Simulation summary

## HgWS2 (R3m)
r2SCAN+rVV10 results
remark: with spin-orbit coupling
signed distance to the hull of all other phases (positive above): 40 meV atom⁻¹

## Ga(IO3)3 (P63)
HSE06 with spin-orbit coupling results
Rashba spin-orbit coupling parameter at the bottom of the conduction band in HSE06: 0.20 eV Å
fraction of the CBM spin texture along a single axis (HSE06): 43 %
HSE06-calculated overall uniaxial share of spin polarisation at the conduction band edge: 40 %
valence-band-edge valley splitting calculated with HSE06: 0.000 meV
HSE06+SOC band gap indirectness (E_dir − Eg): 0.06 eV

## (111)-oriented cubic YSn3 surface
DFT-r2SCAN results
WF: 3.9 eV

## Al16SiAs15 (I-43m)
DFT-r2SCAN results
direction-averaged CLTE at 300 K (full QHA with r2SCAN): 4.6 10⁻⁶/K
degree of cancellation of the positive thermal expansivity contribution by negative-γ phonon modes at T = 300 K (r2SCAN meta-GGA): 23 %

## L12 Cu3Ag (Pm-3m)
DFT-r2SCAN results
crystal density: 9.58 g cm⁻³
signed distance to the hull of all other phases (positive above): 101 meV atom⁻¹
E_coh: 3.54 eV per atom
Fermi-level density of states: 0.29 per eV per atom

## NaAlGe3 (Pnma)
HSE06+D3 results
crystal density: 4.36 g cm⁻³
signed distance to the hull of all other phases (positive above): 66 meV atom⁻¹

## (021)-oriented Cu2Ta4O11 surface (C2)
r2SCAN+U results
surface energy σ: 1.1 J m⁻²

## Si3As4 (C2/m), temperature: 300
DFT-HSE06 results
lattice thermal conductivity along the c axis at 300 K (BTE, HSE06): 8.70 W m-1 K-1